Calculated properties

amorphous SiO₂ with a surface OH density of 4.1 nm⁻², band of the Si-O stretch of O bonded to Hf and Si (one mode per cell) at the reacting site after the step O-H* + O-Hf(OMe)3* → (O)2Hf(OMe)2* + MeOH (earlier: Hf(OMe)4 monomer binds at O-H and loses OMe as MeOH), simulation cell of 1.5 nm² by rev-vdW-DF2 (remark: one small patch, and a learned potential made the glass; the product may have lower forms) → average interatomic distance in the bonds that stretch 1.604 Å